Task: estimate the LDA result for the (001) surface of rock-salt SnSe (Fm-3m) (17.8 Å film).
Answer: surface energy σ 0.30 J/m2

Task: estimate the LDA result for the (1 0 0) surface plane of titanium niobium silicide TiNbSi4 (No. 51) (5.4 Å film) (remark: doubtful: it includes the strain energy of another functional's geometry).
Answer: surface energy σ 1.97 J/m2

Q: What does PBE+D3 give for the (10-10) surface plane of indium nitride InN (9.2 Å film)?
A: The surface energy σ is 1.41 J/m2.

Q: What does RPBE give for Al4SiO8(0 0 1) (No. 12) (22.1 Å film) (remark: doubtful: it includes the strain energy of another functional's geometry)?
A: The surface energy σ is 1.72 J/m2.

Task: estimate the PET-OMat-S (machine-learned potential) result for ordered EuS0.5Te0.5(1 1 0) (No. 123) (6.2 Å film).
Answer: surface energy σ 0.26 J/m2

Q: What does PBEsol give for the (11-20) surface of α-LiGaO2 (R-3m) (5.8 Å film)?
A: The surface energy σ is 1.58 J/m2.

Task: estimate the PBEsol result for the (001) surface of rock-salt LaP (Fm-3m) (9.1 Å film) (remark: doubtful: it includes the strain energy of another functional's geometry).
Answer: surface energy σ 0.70 J/m2

Task: estimate the PBEsol result for intermetallic Ag2CuSn(1 0 0) (No. 11) (14.6 Å film).
Answer: surface energy σ 0.81 J/m2

Q: What does PBEsol give for the (1 0 0) surface plane of potassium gallium fluoride KGaF4 (No. 119) (11.2 Å film) (remark: doubtful: the pseudopotential, basis or grid may have caused an error)?
A: The surface energy σ is -0.05 J/m2.

Task: estimate the PET-OMAD-S (machine-learned potential) result for the (100) surface of eta2-AlCu (C2/m) (15.9 Å film).
Answer: surface energy σ 1.67 J/m2

Q: What does PBEsol give for ordered Zr0.5Ti0.5Si0.5Ge0.5(0 1 0) (No. 11) (3.7 Å film)?
A: The surface energy σ is 1.95 J/m2.

Task: estimate the PBE+D3 result for MgGeN2(11-20) (No. 156) (6.4 Å film) (remark: doubtful: it includes the strain energy of another functional's geometry).
Answer: surface energy σ 1.46 J/m2

Q: What does PET-OMAD-S (machine-learned potential) give for Ta2WCN2(0 1 0) (No. 38) (18.4 Å film)?
A: The surface energy σ is 3.26 J/m2.

Task: estimate the PBEsol result for Ga3P2Sb(0 1 0) (No. 44) (12.2 Å film) (remark: doubtful: it includes the strain energy of another functional's geometry).
Answer: surface energy σ 0.84 J/m2

Task: estimate the LDA result for the (1 0 0) surface plane of titanium silicide TiSi (No. 65) (5.4 Å film) (remark: doubtful: it includes the strain energy of another functional's geometry).
Answer: surface energy σ 1.99 J/m2

Task: estimate the PBEsol result for the (001) surface of Pd3B (Pnma) (9.7 Å film).
Answer: surface energy σ 1.67 J/m2

Q: What does PBEsol give for the (1 0 0) surface plane of molybdenum phosphide MoP2 (No. 12) (11.1 Å film)?
A: The surface energy σ is 1.74 J/m2.

Task: estimate the PBE result for Al6SbP2As3(10-10) (No. 157) (6.0 Å film) (remark: doubtful: it includes the strain energy of another functional's geometry).
Answer: surface energy σ 0.74 J/m2

Q: What does r²SCAN+rVV10 give for the (0 0 1) surface plane of cobalt boride Co3B (No. 62) (4.3 Å film) (remark: doubtful: it includes the strain energy of another functional's geometry)?
A: The surface energy σ is 3.01 J/m2.

Q: What does PBEsol give for intermetallic RhCo(11-20) (No. 166) (9.1 Å film)?
A: The surface energy σ is 2.60 J/m2.

Q: What does RPBE give for the (100) surface of Mn2RuGe (Ama2) (4.1 Å film) (remark: doubtful: it includes the strain energy of another functional's geometry)?
A: The surface energy σ is 1.48 J/m2.

Q: What does LAK give for the (11-20) surface plane of cesium indium oxide CsInO2 (No. 194) (5.1 Å film) (remark: doubtful: it includes the strain energy of another functional's geometry)?
A: The surface energy σ is 0.54 J/m2.

Task: estimate the PBEsol result for rock-salt ZrN(1 1 0) (19.3 Å film).
Answer: surface energy σ 2.89 J/m2

Q: What does LDA give for the (1 0 0) surface plane of strontium copper oxide SrCu2O3 (No. 65) (3.9 Å film) (remark: doubtful: it includes the strain energy of another functional's geometry)?
A: The surface energy σ is 1.31 J/m2.